Calculated properties

amorphous SiO₂ with 4.1 OH/nm², pentakis(dimethylamido)tantalum adsorbed on a full inhibitor layer of acetic acid (bound by AcOH + OH* → C2H3O2* + H2O; 3.4 per nm²), less one molecule per cell,, 1.45 nm² supercell
functional: optB88-vdW//r2SCAN+rVV10
remark: not checked against measurements; one patch of a glass that a learned potential made; the slab has a lower form
molecular adsorption energy, E(surface + molecule) − E(surface) − E(molecule): -1.13 eV